Computed values

compound & symmetry & case & functional & remark & result \\
\hline
zinc-blende GaSb & F$\bar{4}$3m & Va$_{\mathrm{Ga}}$-Va$_{\mathrm{Sb}}$ pair, global-minimum configuration found for each charge state & r2SCAN & not checked against measurements & lowest diagonal component of the elastic dipole tensor in its principal axes, for charge state -2 and a Fermi level at the valence band edge (positive if it swells the crystal) -19.2 eV; P$_2$ (principal elastic dipole components ordered P$_1$ ≤ P$_2$ ≤ P$_3$, positive = expansive), q = -2, E$_F$ = E$_{VBM}$ -9.6 eV; P$_{max}$(q = -2, E$_F$ = E$_{VBM}$), largest eigenvalue of the elastic dipole tensor (positive = expansion) -7.8 eV \\
bixbyite Y$_2$O$_3$ & - & Al$_{\mathrm{Y}}$-Hf$_{\mathrm{Y}}$ pair, global-minimum configuration found for each charge state & r2SCAN & not checked against measurements & lowest diagonal component of the elastic dipole tensor in its principal axes, for charge state +1 and a Fermi level at the valence band edge (positive if it swells the crystal) -25.1 eV; P$_2$ (principal elastic dipole components ordered P$_1$ ≤ P$_2$ ≤ P$_3$, positive = expansive), q = +1, E$_F$ = E$_{VBM}$ -12.6 eV; P$_{max}$(q = +1, E$_F$ = E$_{VBM}$), largest eigenvalue of the elastic dipole tensor (positive = expansion) -8.6 eV \\
zinc-blende GaAs & F-43m & N on As's site next to a vacancy of Ga, in its lowest form at each charge & HSE06 & - & lowest diagonal component of the elastic dipole tensor in its principal axes, for charge state -3 and a Fermi level at the valence band edge (positive if it swells the crystal) -16.9 eV; P$_2$ (principal elastic dipole components ordered P$_1$ ≤ P$_2$ ≤ P$_3$, positive = expansive), q = -3, E$_F$ = E$_{VBM}$ -16.9 eV; P$_{max}$(q = -3, E$_F$ = E$_{VBM}$), largest eigenvalue of the elastic dipole tensor (positive = expansion) -8.5 eV \\
hexagonal La2O3 & P-3m1 & N on O's site next to Zr on La's site, in its lowest form at each charge & r2SCAN & not checked against measurements & lowest diagonal component of the elastic dipole tensor in its principal axes, for charge state -2 and a Fermi level at the valence band edge (positive if it swells the crystal) -3.4 eV; P$_2$ (principal elastic dipole components ordered P$_1$ ≤ P$_2$ ≤ P$_3$, positive = expansive), q = -2, E$_F$ = E$_{VBM}$ 2.6 eV; P$_{max}$(q = -2, E$_F$ = E$_{VBM}$), largest eigenvalue of the elastic dipole tensor (positive = expansion) 5.8 eV \\
ZnTe & F-43m & Co on Zn's site, in its lowest form at each charge & DD-r2SCAN & not checked against measurements & lowest diagonal component of the elastic dipole tensor in its principal axes, for charge state -1 and a Fermi level at the valence band edge (positive if it swells the crystal) -2.5 eV; P$_2$ (principal elastic dipole components ordered P$_1$ ≤ P$_2$ ≤ P$_3$, positive = expansive), q = -1, E$_F$ = E$_{VBM}$ -2.5 eV; P$_{max}$(q = -1, E$_F$ = E$_{VBM}$), largest eigenvalue of the elastic dipole tensor (positive = expansion) -1.0 eV \\
4H-SiC & - & Ti$_{\mathrm{Si}}$-H$_{\mathrm{i}}$ pair, global-minimum configuration found for each charge state & r2SCAN & not checked against measurements & lowest diagonal component of the elastic dipole tensor in its principal axes, for charge state +1 and a Fermi level at the valence band edge (positive if it swells the crystal) 6.1 eV; P$_2$ (principal elastic dipole components ordered P$_1$ ≤ P$_2$ ≤ P$_3$, positive = expansive), q = +1, E$_F$ = E$_{VBM}$ 17.4 eV; P$_{max}$(q = +1, E$_F$ = E$_{VBM}$), largest eigenvalue of the elastic dipole tensor (positive = expansion) 17.8 eV \\
monoclinic ZrO$_2$ & P2$_1$/c & Mg$_{\mathrm{Zr}}$-Mg$_{\mathrm{Zr}}$ pair, global-minimum configuration found for each charge state & r2SCAN & not checked against measurements & lowest diagonal component of the elastic dipole tensor in its principal axes, for charge state -2 and a Fermi level at the valence band edge (positive if it swells the crystal) -8.6 eV; P$_2$ (principal elastic dipole components ordered P$_1$ ≤ P$_2$ ≤ P$_3$, positive = expansive), q = -2, E$_F$ = E$_{VBM}$ -2.9 eV; P$_{max}$(q = -2, E$_F$ = E$_{VBM}$), largest eigenvalue of the elastic dipole tensor (positive = expansion) 7.2 eV \\
alpha-Al2O3 & R-3c & La on Al's site next to Zr on Al's site, in its lowest form at each charge & r2SCAN & not checked against measurements & lowest diagonal component of the elastic dipole tensor in its principal axes, for charge state +1 and a Fermi level at the valence band edge (positive if it swells the crystal) 38.8 eV; P$_2$ (principal elastic dipole components ordered P$_1$ ≤ P$_2$ ≤ P$_3$, positive = expansive), q = +1, E$_F$ = E$_{VBM}$ 51.1 eV; P$_{max}$(q = +1, E$_F$ = E$_{VBM}$), largest eigenvalue of the elastic dipole tensor (positive = expansion) 51.1 eV \\